DFT results

## amorphous InGaZnO4 (cooled at 3 K/ps), Ga atom (bonded to 4 O; 3.87 Å from the defect) at an O vacancy holding two H (charge +2; as one H on metal and a hydroxyl; the missing O was bonded to 2 In, 1 Ga and 1 Zn; nearest metals Ga at 1.9 Å, Zn at 2.1 Å, In at 2.3 Å, In at 2.5 Å and Zn at 3.3 Å)
r²SCAN results
remark: not checked against measurements; a learned potential made the glass; without the cell's charged background, about 0.2 eV higher per unit of positive charge; with the core hole its sign may differ
initial-state Ga 1s binding energy relative to the average for gallium in the defect-free film: 0.17 eV
change in the atom's initial-state Ga 1s binding energy on introducing the defect: 0.17 eV